{"compound": "LaPdGaN", "space_group": "P4/nmm", "system": "neutral vacant Pd site (VPd), 32-atom simulation cell, with respect to the elemental phases", "method": "r2SCAN", "defect formation enthalpy ΔH_f [eV]": 2.07}
{"compound": "RuCoGaGe(110) surface", "space_group": "F-43m", "system": "8.3 Å thick layer", "method": "AM05", "WF [eV]": 4.63}
{"compound": "RhTeBr", "space_group": "P2_1/m", "system": "two-dimensional (2D) nanosheet, 4-layer-thick film", "method": "rVV10", "conduction band minimum below the vacuum level [eV]": 5.66}
{"compound": "Ag2AuIn(11-20) surface", "space_group": "P3m1", "system": "9.0 Å thick layer", "method": "WC", "WF [eV]": 4.18}
{"compound": "TiTaZnC", "system": "film with its surfaces parallel to the (11-20) planes, ~9 Å thick, indexed on the ordered crystal's axes, outermost Ti replaced by Hf", "method": "r2SCAN", "density of electronic states g(E) within roughly 0.2 eV on either side of the Fermi level [states/eV per atom]": 0.498}
{"compound": "Ga6N3P2As", "space_group": "C222", "system": "S substituting for P, 1 in 4", "method": "PBEsol", "substitutional energy [eV]": 0.07}
{"compound": "In2Ga2Al3Sb7", "space_group": "P1", "system": "As substituting for Sb (site 3 of 7), 1 in 14", "method": "PET-OMAD-S (machine-learned potential)", "substitutional energy [eV]": -0.27}
{"compound": "Ti3AuAl2", "space_group": "Cmmm", "method": "r2SCAN+SOC", "density of electronic states g(E) within roughly 0.2 eV on either side of the Fermi level [states/eV per atom]": 0.928}
{"compound": "Ta3Ir", "space_group": "Pm-3n", "system": "substitutional Hf on the Ta site (HfTa), substituted fraction x = 1/24", "method": "HSE06", "remark": "doubtful: it includes the strain energy of another functional's geometry", "substitutional energy [eV]": 0.16}
{"compound": "D022 VPt3(100) surface", "space_group": "I4/mmm", "system": "5.8 Å thick layer", "method": "PBEsol", "net spin moment [Bohr magnetons per atom]": 0.33}
{"compound": "Rb2TcCl6", "space_group": "Fm-3m", "system": "substitutional S on the Cl site (SCl), substituted fraction x = 1/24", "method": "vdW-DF2", "density of electronic states g(E) within roughly 0.4 eV on either side of the Fermi level [states/eV per atom]": 0.791}
{"compound": "Ba8Rh3Ag", "space_group": "R-3m", "system": "neutral Ag-on-Rh antisite (AgRh), 24-atom host supercell", "method": "r2SCAN", "density of electronic states g(E) within roughly 0.4 eV on either side of the Fermi level [states/eV per atom]": 0.632}
{"compound": "CdZn2Se3", "space_group": "Cc", "system": "(010) surface, 18.4 Å film", "method": "HSE06", "conduction band minimum below the vacuum level [eV]": 3.98}
{"compound": "AuCuF6", "space_group": "R-3", "method": "PET-MAD-S 1.6+D3(BJ) (machine-learned potential)", "remark": "without LO-TO splitting", "top zone-centre optical mode [cm-1]": 549}
{"compound": "In6P4AsSb", "space_group": "C2", "system": "neutral vacant P site (VP) (site 1 of 4), 36-atom simulation cell, with respect to the elemental phases", "method": "SCAN+rVV10", "remark": "doubtful: it includes the strain energy of another functional's geometry", "defect formation enthalpy ΔH_f [eV]": 2.63}
{"compound": "Ca2AlCrF10", "space_group": "P-1", "method": "PBEsol+U", "remark": "doubtful", "reciprocal of the direction-averaged inverse hole effective mass [m_e]": 7.001}
{"compound": "Pb3O4", "space_group": "P42/mbc", "system": "B substituting for O (site 1 of 2), 1 in 16", "method": "PBEsol", "calculated gap between the highest occupied and lowest unoccupied levels [eV]": 0.035}
{"compound": "Ru10CuRh5Pt4", "space_group": "Cm", "system": "middle pair", "method": "HSE06", "density of electronic states g(E) within roughly 0.4 eV on either side of the Fermi level [states/eV per atom]": 0.850}
{"compound": "Zr3S4Te2", "space_group": "P3m1", "system": "neutral Zr vacancy (site 3 of 3), 36-atom cell", "method": "TM", "remark": "doubtful: the cell, or its vacuum, may be too small for this result", "density of electronic states g(E) within roughly 0.4 eV on either side of the Fermi level [states/eV per atom]": 0.267}
{"compound": "La2CdZnSbPO2", "space_group": "I2_12_12_1", "method": "r2SCAN", "remark": "doubtful: it includes the strain energy of another functional's geometry", "mixing energy relative to La2CdZnSb2O2 and La2CdZnP2O2 in the P-4m2 structure [meV/atom]": 19.07}
{"compound": "HfZrAu2Ge4", "space_group": "P4mm", "system": "neutral vacant Zr site (VZr), 32-atom simulation cell, with respect to the elemental phases", "method": "HSE06", "remark": "doubtful: it includes the strain energy of another functional's geometry", "defect formation enthalpy ΔH_f [eV]": 3.74}
{"compound": "LaMnAl3", "space_group": "Pm-3m", "method": "PBEsol", "density of electronic states g(E) within roughly 0.4 eV on either side of the Fermi level [states/eV per atom]": 0.385, "G_VRH [GPa]": 59.90, "Young's modulus (Voigt–Reuss–Hill average) [GPa]": 147.6, "second-order elastic constant C11 [GPa]": 241.6, "second-order elastic constant C12 [GPa]": 17.08, "second-order elastic constant C44 [GPa]": 38.25}
{"compound": "Li2BaMg2Si2(10-10) surface", "space_group": "R-3m", "system": "6.5 Å thick layer", "method": "LDA", "density of electronic states g(E) within roughly 0.2 eV on either side of the Fermi level [states/eV per atom]": 0.391}
{"compound": "alpha-NiMoO4", "system": "substitutional Ta on the Mo site (TaMo) (site 1 of 2), substituted fraction x = 1/4", "method": "WC", "remark": "doubtful: it includes the strain energy of another functional's geometry", "substitutional energy [eV]": -1.42}
{"compound": "Sr2PdAg3Sb4", "space_group": "P-4m2", "system": "neutral Ag-on-Sb antisite (AgSb) (site 3 of 3), 40-atom simulation cell, with respect to the elemental phases", "method": "PET-MAD-S 1.6 (machine-learned potential)", "defect formation enthalpy ΔH_f [eV]": 1.32}
{"compound": "BaCaZnAs2(110) surface", "space_group": "Cmc2_1", "system": "8.4 Å thick layer", "method": "HSE06", "specific surface energy [J m⁻²]": 0.82}
{"compound": "NiPtAl4", "space_group": "P4/mmm", "method": "PBEsol+DMFT", "largest screened d-shell local moment in the paramagnetic phase [μ_B]": 0.031, "maximum instantaneous local moment of a d shell [μ_B]": 0.936, "effective mass enhancement": 1.032}
{"compound": "Ca2AuCu", "space_group": "P4/mmm", "system": "neutral vacant Au site (VAu), 32-atom host supercell", "method": "BEEF-vdW", "density of electronic states g(E) within roughly 0.4 eV on either side of the Fermi level [states/eV per atom]": 0.666}
{"compound": "V2MoSi2", "space_group": "P4/mbm", "method": "LAK", "density of electronic states g(E) within roughly 0.4 eV on either side of the Fermi level [states/eV per atom]": 0.702}
{"compound": "NaGaAs(001) surface", "space_group": "C2/m", "system": "7.1 Å thick layer", "method": "HISS", "remark": "doubtful: it includes the strain energy of another functional's geometry", "specific surface energy [J m⁻²]": 0.23}
{"compound": "V4CrCo", "space_group": "P4/mmm", "method": "PET-OMat-S (machine-learned potential)", "second-order elastic constant C44 [GPa]": 47.94, "Poisson's ratio (Voigt–Reuss–Hill average)": 0.371, "polycrystalline P-wave velocity [km s⁻¹]": 6.171, "polycrystalline transverse sound velocity [km s⁻¹]": 2.794, "elastic-constant Debye temperature T_D [K]": 403.7}
{"compound": "HfIr2In(100) surface", "space_group": "I4/mmm", "system": "6.4 Å thick layer", "method": "optB88-vdW", "density of electronic states g(E) within roughly 0.2 eV on either side of the Fermi level [states/eV per atom]": 0.759}